Calculated properties

Compound, Symmetry, Functional, Volume [Å³/atom]
monoclinic OsSbS, P2_1/c, PET-OMat-S (machine-learned potential), 19